Simulation summary

We ran r2SCAN+rVV10 on SrSnS₂ (#6) and found that its formation energy is -1.50 eV per atom.
We ran r2SCAN+rVV10 on CuSeCl₇ (#1) and found that its ρ is 2.87 g/cm^3, its ΔE vs. competing phases is 61 meV/atom and its E_coh per atom is 2.30 eV per atom.
We ran HSE06 on La2ZnSi3O10 (P-1) and found that its theoretical E_gap is 6.15 eV.
We ran r²SCAN on La₃MgAlSe₇ (#173) and found that its formation energy is -1.96 eV per atom.
When YBi2S4Br (C2/m) is calculated with r2SCAN+rVV10, the min ω_opt(Γ) is 39 cm⁻¹, the top of the phonon spectrum at Γ with the LO–TO correction applied is 304 cm⁻¹ and the mean polar phonon frequency is 56 cm⁻¹.
When Li5Al3Si2P2 (P-4m2) (temperature: 300, carriers: holes, doping: 19) is calculated with r²SCAN, the AMSET-calculated p-type mobility at 300 K along the axis with the second-highest mobility is 244 cm²/Vs, the fraction of hole scattering due to polar phonons in the pure crystal at 300 K is 74 %, the Fröhlich scattering rate for holes in the pristine material at 300 K is 18.0 per ps, the hole mobility at p = 10¹⁹ cm⁻³ and 300 K (AMSET) is 126 cm²/Vs, the hole conductivity σp from AMSET (10¹⁹ holes/cm³, 300 K) is 202 S/cm and the DP constant for holes is 3.6 eV.
We ran r²SCAN on LuCoB₂ (#62) and found that its magnetic moment per atom is 0.00 μB/atom.
We ran r2SCAN+rVV10 on spinel CdAl₂Se₄ and found that its magnetic moment per atom is 0.00 μB/atom.
When LaRhBi (#216) is calculated with PBE, the ρ is 9.15 g/cm^3, the ΔE vs. competing phases is 60 meV/atom, the E_coh per atom is 4.88 eV per atom and the DOS at EF is 2.15 per eV per atom.
When TlAsO₄ (#82) is calculated with HSE06, the mean atomic volume is 19.6 A^3/atom.
We ran r²SCAN on La2Ga2I (P63/mmc) and found that its phonon-limited resistivity along the most conductive direction at 300 K is 39.68 μΩ cm, its ρ_max/ρ_min over crystal directions is 6.40, its phonon-limited resistivity at 77 K from the Ziman formula (r2SCAN) is 11.47 μΩ cm, its temperature coefficient of the phonon-limited resistivity at 300 K in r2SCAN is 0.34 % per K, its τ_Drude (300 K, r2SCAN) is 11.4 fs and its plasma energy ħω_p (r2SCAN) is 2.78 eV.
We ran HSE06 on Li₃TiO₃F (#31) and found that its theoretical E_gap is 6.39 eV.